First-principles data

According to HSE, CaCoPH (space group R-3m, No. 166) (remark: without LO-TO splitting) has a highest zone-center phonon of 1734 cm-1.
At the HSE level, AuIn (space group Pm-3m, No. 221) (remark: without LO-TO splitting) shows a highest zone-center phonon of 77 cm-1.
At the r²SCAN level, AgSnSb (space group F-43m, No. 216) (+1.5% uniaxial deformation along [001]) (remark: without LO-TO splitting) shows a highest zone-center phonon of 105 cm-1.
According to GGA-PBEsol, Ga3AlPAs3 (space group Amm2) (remark: without LO-TO splitting) has a highest zone-center phonon of 374 cm-1.